Simulation summary

Ba2AlNbO6 (P4/mmm) | DFT-LDA (remark: doubtful) | electron band mass: 0.42 m₀